Calculations on As1 Fe1 Mn2 (F4̄3m) with PBEsol (remark: without LO-TO splitting) yield a highest optical phonon frequency at Γ of 269 cm-1.